Q: What does PET-MAD-S 1.6 (machine-learned potential) give for ordered Li₃P₀.₅As₀.₅ (P6̄m2) ((101̄0) plane strained biaxially by +4.5%)?
A: The volume is 17 Å³/atom.

Task: estimate the MACE-MPA-0+D3(BJ) (machine-learned potential) result for BeBrCl (Pbam) (-2% uniaxial strain along [001]).
Answer: volume 25 Å³/atom

Q: What does LDA give for Ge1 Mg1 Sb2 Zn1 (P6̄m2)?
A: The volume is 26 Å³/atom.

Q: What does PET-OMat-S (machine-learned potential) give for eta-Cu₂In (P6₃/mmc)?
A: The volume is 15 Å³/atom.